Computed values

| Compound | Symmetry | System | Method | Remark | Substitution energy [eV] |
|---|---|---|---|---|---|
| Al6CuLa2Si4 | #166 | Sr atom occupying a La lattice site (Sr_La), 1 in 8 | DFT-r2SCAN | - | 0.58 |
| AlCo2Ge | #225 | Si atom occupying an Al lattice site (Si_Al), 1 in 8 | r2SCAN+rVV10 | - | 0.36 |
| Ba2MgRuO6 | Fm-3m | Fe substituting for Mg, 1 in 4 | r2SCAN+rVV10 | not the ground state | 1.85 |
| Au5GaSn4 | #1 | In atom occupying a Sn lattice site (In_Sn) (site 2 of 4), 1 in 12 | r2SCAN+SOC | doubtful: it includes the strain energy of another functional's geometry | -0.32 |